Computed values

Calculations on neutral Va(Sr) in cubic Sr3GeO5 in No. 215 (cell size N_atoms = 36) with r2SCAN meta-GGA yield a net μ_spin per cell of 2 Bohr magnetons and a highest spin moment of any atom of 0.891 Bohr magnetons.